Crystal, Space group, Theory, Result
InGa4Te7, Pmn21, r2SCAN+rVV10, magnitude of ms(In) with SOC 0.17 Bohr magnetons
RaV2O5, Pmmn, r2SCAN+U, magnitude of ms(V) with SOC 0.71 Bohr magnetons